Computed values

At the r²SCAN on HSE06 geometries level, Y on Hf's site next to interstitial H in HfZrO4 (Pc) (polar orthorhombic phase, Hf and Zr in alternate (001) planes, charge -1, spin 1/2, about C1 symmetry, nucleus: O with 1 Hf at 2.10 Å, 2 Zr at 2.13 to 2.20 Å and 1 Y at 2.38 Å, 2.2 Å from the atom with the most spin) (remark: this charge is never the stable one) shows a ¹⁷O CQ of 1.67 MHz and a spin-up minus spin-down electron count in the atom's Voronoi cell of 0.051 electrons.